Compound, Case, Method, Total indium spin population [electrons], Total sodium spin population [electrons], Total phosphorus spin population [electrons]
zinc-blende InP, "Na_In, q = -1, S = 1/2, approximately C_3v symmetry", HSE06, 0.00, 0.06, 0.94